Computed values

At the r²SCAN level, Ge [I4/mmm] shows an electronic density of states near the Fermi level (within about 0.2 eV) of 0.426 states/eV per atom and a Fermi velocity averaged over the Fermi surface of 17.10 10⁵ m/s.
According to GGA-PBEsol, Mn3Ge [Pm-3m] has an electronic density of states near the Fermi level (within about 0.2 eV) of 1.101 states/eV per atom, a spin polarisation near the Fermi level of 62.26 % and a maximum local spin moment of 1.672 μB. In the lab, Mn3Ge (hexagonal, P63/mmc) shows an ordered moment of 2 μB (for Mn, neutron diffraction).
According to WC, Mn2CoPd [P4/mmm] has an electronic density of states near the Fermi level (within about 0.2 eV) of 0.547 states/eV per atom, a Fermi velocity averaged over the Fermi surface of 3.328 10⁵ m/s, a spin polarisation near the Fermi level of 57.99 % and a maximum local spin moment of 3.432 μB.
At the GGA-PBE level, Ti3PtSi4 [Pm] (+2% biaxial strain in the (001) plane) shows an electronic density of states near the Fermi level (within about 0.2 eV) of 0.676 states/eV per atom.
According to TPSS, PtPdSi2 [Pmn21] (+2% biaxial strain in the (010) plane, other dimensions held) has an electronic density of states near the Fermi level (within about 0.2 eV) of 0.288 states/eV per atom.
According to vdW-DF-cx, NbReS3Te [P3m1] has an electronic density of states near the Fermi level (within about 0.2 eV) of 0.612 states/eV per atom.
According to r²SCAN, Ti2BiAlO6 [P4/mmm] (at 5 GPa) has an electronic density of states near the Fermi level (within about 0.2 eV) of 0.065 states/eV per atom.
At the GGA-PBE level, Ga4N3As [Pmm2] shows an electronic density of states near the Fermi level (within about 0.2 eV) of 0.086 states/eV per atom.
According to r²SCAN+rVV10, anti-rutile Ti2N (-1.5% uniaxial strain along [100]) has an electronic density of states near the Fermi level (within about 0.2 eV) of 0.452 states/eV per atom.
At the GGA-PBE level, CoPtNi [Imm2] (+1% biaxial strain in the (001) plane) shows an electronic density of states near the Fermi level (within about 0.2 eV) of 0.986 states/eV per atom, a Fermi velocity averaged over the Fermi surface of 3.164 10⁵ m/s, a spin polarisation near the Fermi level of -64.79 %, a maximum local spin moment of 1.982 μB, a strain-induced change in total energy of 2.348 meV/atom and a mean in-plane normal stress in the tension-positive convention of 3.538 GPa.
At the LDA level, FePSe3 [R-3] (-1.5% biaxial strain in the (0001) plane) (remark: doubtful) shows an electronic density of states near the Fermi level (within about 0.2 eV) of 0.510 states/eV per atom.
According to GGA-PBE, C54 TiSi2 (-3% uniaxial strain along [001]) has an electronic density of states near the Fermi level (within about 0.2 eV) of 0.344 states/eV per atom, a strain-induced change in total energy of 16.91 meV/atom and a uniaxial stress (tension positive) of -12.85 GPa.